Simulation summary

compound	theory	B-H distance to the leaving ligand in the reactant [Å]	total Wiberg-Mayer bond order to the leaving ligand	relaxed force constant of the bond that breaks [N/m]	Bader charge on the leaving ligand in the reactant [e]	electronic dissociation energy to unrelaxed fragments [kJ/mol]
the gas-phase reaction BH2(NEt2) → BH(NEt2) + H	PBE0-D3(BJ)	1.198	0.98	367	-0.64	450
gas-phase reaction BHF2 → BF2 + H	PBE0-D3(BJ)	1.190	0.95	394	-0.61	458